First-principles data

Q: What does transition-state theory on r²SCAN+rVV10 give for the reaction O-H* + RuO4 → O-RuO3(OH)* at a full inhibitor layer of butanoic acid (bound by nPrCOOH + OH* → C4H7O2* + H2O; 3.4 per nm²) on non-crystalline SiO₂ with 4.1 surface OH groups per square nanometer (supercell area 1.45 nm², p_gas = 10 Pa) (remark: not checked against measurements; an unconfirmed saddle; one patch of a glass that a learned potential made; the product can fall back, so it assumes a further step that takes 1 s; the slab has a lower form; with estimated vibrations)?
A: The log10(net TOF / s⁻¹) at 150 °C, without competing reactions is -28.2, the log10(net TOF / s⁻¹) at 250 °C, without competing reactions is -25.1 and the log10(net TOF / s⁻¹) at 350 °C, without competing reactions is -23.0.